First-principles data

compound  space group  case  functional  substitution energy E_sub [eV]
B2 IrAl  Pm-3m  palladium substituting for aluminum (PdAl), on 1 of 16 sublattice sites  r²SCAN  2.46